Calculated properties

Within SOGGA, the Cu_Ni defect in W2RuNi (space group P4/mmm, No. 123) (1 out of 8) is found to have a substitution energy E_sub of 0.73 eV. The In_Ti defect in LiNbO3-type magnesium titanate (1 out of 8) was studied in DFT (PBEsol), where its substitution energy E_sub equals 6.98 eV. Within rVV10, As substituting for Se (site 2 of 3) in ZrMoSe3Te (space group P3m1) (1 in 12) is found to have a substitution energy E_sub of 1.17 eV. O substituting for N (site 1 of 4) in Sc7AlN8 (space group Pmmm) (1 in 16) was studied in DFT (PBEsol), where its substitution energy E_sub equals -3.07 eV. Within r2SCAN meta-GGA, the In_Cd defect in NaTlCdTe2 (space group C2/m, No. 12) (1 out of 6) is found to have a substitution energy E_sub of 0.76 eV. Sn substituting for Sb in InSb (space group P3m1) (1 in 18) was studied in r2SCAN meta-GGA (remark: doubtful), where its substitution energy E_sub equals 0.83 eV. Within r2SCAN+SOC, the Ta_Nb defect in TiNbV4 (space group F-43m, No. 216) (1 out of 4) is found to have a substitution energy E_sub of -0.18 eV. Within r2SCAN+rVV10, the Cd_Au defect in BaAuGe (space group P213, No. 198) (1 out of 8) is found to have a substitution energy E_sub of 0.83 eV.